Calculated properties

Crystal  Space group  System  Theory  Band gap by HSE06 with 35% exact exchange [eV]
CdIn4Sb4S  R3m  share: 35  HSE06 with 35% exact exchange  0.57